isolated neutral Mn–Te atom pair, lowest-energy state found, zero impact parameter, as a function of c.m. collision energy by scalar-relativistic ωB97M-V (remark: not checked against measurements) => distance of closest approach (at 1 eV) 1.935 Å, distance of closest approach (at 3 eV) 1.837 Å, distance of closest approach (at 10 eV) 1.646 Å, distance of closest approach (at 30 eV) 1.408 Å, distance of closest approach (at 100 eV) 1.121 Å, distance of closest approach (at 300 eV) 0.865 Å
an isolated pair of neutral Cr and Sr atoms, lowest electronic state found, head-on collision, by centre-of-mass energy by scalar-relativistic LDA (remark: not checked against measurements) => distance of closest approach (at 1 eV) 2.065 Å, distance of closest approach (at 3 eV) 1.803 Å, distance of closest approach (at 10 eV) 1.529 Å, distance of closest approach (at 30 eV) 1.294 Å, distance of closest approach (at 100 eV) 1.032 Å, distance of closest approach (at 300 eV) 0.803 Å
isolated neutral Cl–Pt atom pair, lowest-energy state found, zero impact parameter, as a function of c.m. collision energy by scalar-relativistic Hartree-Fock (remark: not checked against measurements; lacks spin-orbit coupling, which matters here) => distance of closest approach (at 1 eV) 1.805 Å, distance of closest approach (at 3 eV) 1.712 Å, distance of closest approach (at 10 eV) 1.539 Å, distance of closest approach (at 30 eV) 1.325 Å, distance of closest approach (at 100 eV) 1.066 Å
an isolated pair of neutral Si and Zr atoms, lowest electronic state found, head-on collision, by centre-of-mass energy by scalar-relativistic Hartree-Fock (remark: not checked against measurements) => distance of closest approach (at 1 eV) 1.979 Å, distance of closest approach (at 3 eV) 1.819 Å, distance of closest approach (at 10 eV) 1.579 Å, distance of closest approach (at 30 eV) 1.319 Å, distance of closest approach (at 100 eV) 1.033 Å, distance of closest approach (at 300 eV) 0.759 Å
an isolated pair of neutral H and Ga atoms, lowest electronic state found, head-on collision, by centre-of-mass energy by scalar-relativistic r2SCAN (remark: not checked against measurements) => distance of closest approach (at 1000 eV) 0.1628 Å, distance of closest approach (at 3000 eV) 0.0828 Å
an isolated pair of neutral Cr and Br atoms, lowest electronic state found, head-on collision, by centre-of-mass energy by scalar-relativistic ωB97M-V (remark: not checked against measurements) => distance of closest approach (at 1 eV) 1.763 Å, distance of closest approach (at 3 eV) 1.688 Å, distance of closest approach (at 10 eV) 1.527 Å, distance of closest approach (at 30 eV) 1.304 Å, distance of closest approach (at 100 eV) 1.033 Å, distance of closest approach (at 300 eV) 0.797 Å
isolated neutral Pd–Tl atom pair, lowest-energy state found, zero impact parameter, as a function of c.m. collision energy by scalar-relativistic MP2 (remark: not checked against measurements; lacks spin-orbit coupling, which matters here) => distance of closest approach (at 1 eV) 1.995 Å, distance of closest approach (at 3 eV) 1.906 Å, distance of closest approach (at 10 eV) 1.739 Å, distance of closest approach (at 30 eV) 1.531 Å, distance of closest approach (at 100 eV) 1.264 Å, distance of closest approach (at 300 eV) 1.007 Å
isolated neutral Zr–Ta atom pair, lowest-energy state found, zero impact parameter, as a function of c.m. collision energy by scalar-relativistic Hartree-Fock (remark: not checked against measurements; lacks spin-orbit coupling, which matters here) => distance of closest approach (at 3 eV) 1.909 Å, distance of closest approach (at 10 eV) 1.659 Å, distance of closest approach (at 30 eV) 1.437 Å, distance of closest approach (at 100 eV) 1.174 Å
an isolated pair of neutral Be and P atoms, lowest electronic state found, head-on collision, by centre-of-mass energy by scalar-relativistic Hartree-Fock (remark: not checked against measurements) => distance of closest approach (at 1 eV) 1.618 Å, distance of closest approach (at 3 eV) 1.486 Å, distance of closest approach (at 10 eV) 1.231 Å, distance of closest approach (at 30 eV) 0.938 Å, distance of closest approach (at 100 eV) 0.631 Å, distance of closest approach (at 300 eV) 0.4305 Å
isolated neutral Se–Nb atom pair, lowest-energy state found, zero impact parameter, as a function of c.m. collision energy by scalar-relativistic ωB97M-V (remark: not checked against measurements) => distance of closest approach (at 1 eV) 1.775 Å, distance of closest approach (at 3 eV) 1.718 Å, distance of closest approach (at 10 eV) 1.588 Å, distance of closest approach (at 30 eV) 1.393 Å, distance of closest approach (at 100 eV) 1.124 Å, distance of closest approach (at 300 eV) 0.867 Å
isolated neutral S–Zr atom pair, lowest-energy state found, zero impact parameter, as a function of c.m. collision energy by scalar-relativistic CCSD(T) (remark: not checked against measurements; less sure, as one determinant describes the pair poorly) => distance of closest approach (at 100 eV) 1.037 Å
isolated neutral V–Bi atom pair, lowest-energy state found, zero impact parameter, as a function of c.m. collision energy by scalar-relativistic LDA (remark: not checked against measurements; lacks spin-orbit coupling, which matters here) => distance of closest approach (at 1 eV) 1.922 Å, distance of closest approach (at 3 eV) 1.845 Å, distance of closest approach (at 10 eV) 1.671 Å, distance of closest approach (at 30 eV) 1.445 Å, distance of closest approach (at 100 eV) 1.163 Å